First-principles data

crystal	symmetry	case	functional	lattice thermal conductivity (a) [W/(m K)]	lattice thermal conductivity (b) [W/(m K)]	lattice thermal conductivity (c) [W/(m K)]
gold iridium sulfide AuIrS₂	No. 166	at 300 K	r2SCAN	38	38	38